crystal & symmetry & theory & result \\
\hline
Cu2WSe4 & I-42m & r²SCAN+D4 & enthalpy of formation -0.4 eV atom⁻¹ \\
ScAlSe3 & Ama2 & HSE06+D3 & computed direct band gap 2.32 eV; ρ 4.13 g/cm³; E$_{hull}$ (compound itself excluded from the hull) 47 meV per atom \\